1. zinc-blende GeSi in F-43m, interstitial Zn, ordered model, neutral: PBEsol (remark: from a small supercell, whose images affect the defect strongly) distance from Zn to Si (the 4 nearest Si) 2.48 Å, stretching force constant between Zn and Si (the 4 nearest Si) 3.6 eV/Å², distance from Zn to Ge (the 6 nearest Ge) 2.83 Å, stretching force constant between Zn and Ge (the 6 nearest Ge) 1.5 eV/Å²